First-principles data

| formula | space group | theory | mean atomic volume [Å³/atom] |
|---|---|---|---|
| AgPtZrMg | F-43m | r2SCAN+SOC | 17.9 |